When orthorhombic Cu2ZnSiS4(010) deposited on InSe(0001) [P63/mmc] is calculated with r2SCAN+rVV10 with HSE06 band edges, the ΔEv (Cu2ZnSiS4 relative to InSe) is -0.0931 eV and the ΔEc (Cu2ZnSiS4 relative to InSe) is 1.49 eV.